ordered ZnTe0.25S0.5Se0.25 [#6]
functional: PET-OMAD-S (machine-learned potential)
isotropic aggregate VS: 2.340 km/s
elastic Debye temperature θD: 277.6 K

ordered Sc0.5In0.5N [#156], Ti_In center, 11.1% Ti substitution
functional: PBEsol
unit cell dimension a: 3.541 Å
c: 5.362 Å
average bond length at the dopant site (4 nearest neighbors): 1.936 Å
relative change in volume per atom: -1.211 %

Ti2BiLiO6 [#6], V_O^0 center (next to 2 Ti), 30-atom supercell, elemental reference states
functional: WC
remark: doubtful: it includes the strain energy of another functional's geometry
formation enthalpy: 4.60 eV

SiC3 [#115]
functional: PET-OMat-S (machine-learned potential)
remark: doubtful: the cell and its end members may not have kept one structure
enthalpy of mixing ΔH_mix with respect to pure Fd-3m carbon and Fd-3m silicon: 418.1 meV/atom